## thermal IrSi ALD on Si-terminated IrSi(011) (cell axes b < a < c) with Ir(acac)(CO)2 as the first precursor and SiH3N(CH3)2 as the second, doses: 10 Pa for 2 s then 100 Pa for 10 s, with 5 s purges, acac: acetylacetonate
a mean-field microkinetic model on RPBE//rev-vdW-DF2 (worse than guessing on published processes) results
remark: this model missed its lab check; growth from the precursor alone may be false; the precursor already loosens a ligand as it lands; the model has no sink for the precursor's carbon, so any that stays limits growth; saturation is unsure, as dense layers rebuild the surface
ALD window start temperature (temperature scan 50 to 400 °C): 350 °C

## Li–Be pair (neutral atoms, isolated), lowest-energy state found, with respect to the isolated atoms
scalar-relativistic ωB97M-V results
remark: not checked against measurements
pair potential V(r) at r = 0.6 Å: 34.11 eV
pair potential V(r) at r = 0.7 Å: 22.25 eV
pair potential V(r) at r = 0.8 Å: 15.64 eV
pair potential V(r) at r = 0.9 Å: 11.76 eV
pair potential V(r) at r = 1 Å: 9.301 eV
pair potential V(r) at r = 1.1 Å: 7.466 eV

## perovskite BaTiO3 with 1 Ca substituting for Ti and 1 O vacancy per 8 formula units, lowest-energy config. found, stress = 0, SG P1, pseudocubic a ≤ b ≤ c
PBEsol on r²SCAN+rVV10 geometries results
remark: not checked against measurements; a lower form of the perovskite cell exists; functionals give different space groups
mean Born dynamical charge of barium in the a direction: 2.72 e
bb component of the Born effective charge tensor averaged over Ba sites: 2.88 e
average dynamical effective charge of barium in the c direction: 2.73 e
mean Born dynamical charge of titanium in the a direction: 6.15 e
bb component of the Born effective charge tensor averaged over Ti sites: 4.86 e
average dynamical effective charge of titanium in the c direction: 5.16 e

## the gas-phase dissociative electron attachment e⁻ + GaCpCl2 → GaCpCl⁻ (rearranged) + Cl
r²SCAN-D4//ωB97X-D3(BJ) results
remark: not checked against measurements
0 K thermochemical threshold energy: 1.41 eV

## Si substituting for Ti at the coincidence interface of C54 TiSi2(001) with bcc Ta(110), one antisite atom per 1.18 nm², matched at 6:15 surface cells, rotated by 10.7°, Ta strained by 1.6% and 0.2%, with a the shortest axis and c the longest
RPBE results
remark: the same calculation in r2SCAN missed its lab check; an idealized interface, with no sites tried inside the Ta; the conductor would break within itself first
ΔW_sep (Rice–Wang) per antisite atom, antisite left on the Ta fracture surface, <0 embrittling: -0.94 eV

## methylated amorphous SiO2 (a model of SiOCH), with 2.8 Si-CH3 and 1.4 OH per nm², reaction OH* + PhPO3H2 → C6H6O3P* + H2O (PhPO3H2 = phenylphosphonic acid), 1.45 nm² cell, gas at 10 Pa
transition-state theory on rev-vdW-DF2//r²SCAN+rVV10 results
remark: this method missed its lab check on sticking probabilities; one patch of a glass that a learned potential made; the slab may have a lower form
Arrhenius activation energy at 250 °C, relative to the adsorbed state: 1.80 eV
log10 of the rate constant from the adsorbed state in s⁻¹ at 250 °C: -4.2
log10 of the reactive sticking probability at 250 °C: -11.6

## In_3 cluster on the clean α-Al2O3(0001) surface, no reaction with the surface
r²SCAN+rVV10 results
remark: this method missed its lab check; the heaped form may be barely stable, or a saddle; the flat form isn't level
energy of the heaped or upright form less the flat-lying form: 0.97 eV

## bare Rh(111), Cl atom (bonded to Al, and to Rh of the surface) of intact adsorbed AlMe2Cl, coverage 1.01 per nm²
r²SCAN ΔSCF on r²SCAN+rVV10 geometries results
remark: not checked against measurements; partly dissociated, with a bond stretched by over 18%; at best metastable, as a reacted form is lower
core-level Cl 2p3/2 binding-energy shift (relative to Cl bonded to Al in gaseous AlMe2Cl, after adding the adsorbate-free surface's work function): -1.70 eV
initial-state part of the Cl 2p3/2 shift (relative to Cl bonded to Al in gaseous AlMe2Cl, after adding the adsorbate-free surface's work function): 1.32 eV
final-state (screening) part of the Cl 2p3/2 shift (relative to Cl bonded to Al in gaseous AlMe2Cl, after adding the adsorbate-free surface's work function): -3.02 eV

## Co (0001), bare, reaction Ti(NMe2)4 → Ti(NMe2)3* + NMe2* (Ti(NMe2)4 = tetrakis(dimethylamido)titanium), 0.84 nm² of surface per supercell
r²SCAN+rVV10 results
remark: this method missed its lab check on barriers; crowded by its periodic images; the saddle may be that of another motion
activation energy Ea referenced to the adsorbed state: 0.55 eV
ETS − E(separated reactants): -1.70 eV

## bare Cu(100), ordered monolayer of the carboxylic acid C9H18O2 (R-COOH → RCOO* + ½ H2, R = octyl), 5.26 molecules per nm², 2 per cell
rev-vdW-DF2 results
remark: this kind of calculation missed its lab check; such tilts were far too large
average tail tilt angle from the surface normal: 31.5 °

## amorphous In-Ga-Zn oxide (In:Ga:Zn = 3:1:2), O atom (bonded to 3 In and 1 Zn; 3.32 Å from the defect) at interstitial H (charge -1; as H on metal; nearest metals In at 1.7 Å, Ga at 2.9 Å, In at 3.0 Å, In at 3.4 Å and In at 3.4 Å)
LAK on r²SCAN geometries results
remark: such values missed their lab check; a learned potential made the glass; usually not the lowest form at this charge
¹⁷O C_Q: 2.16 MHz

## bare W(110), MoCl5 adsorbed on a full inhibitor layer of dichlorodimethylsilane (bound by SiMe2Cl2 → SiC2H6* + 2 Cl*; 2.0 per nm²), 1.48 nm² cell
transition-state theory on rev-vdW-DF2//r²SCAN+rVV10 results
remark: not checked against measurements; the inhibitors move aside, over an unknown barrier; with estimated vibrations
kB T² d ln k_des/dT for molecular desorption at 400 °C: 2.08 eV
log10 of the molecular desorption rate constant in s⁻¹ at 250 °C: -1.4
log10 of the molecular desorption rate constant in s⁻¹ at 400 °C: 3.1
log10 of the molecular desorption rate constant in s⁻¹ at 550 °C: 5.9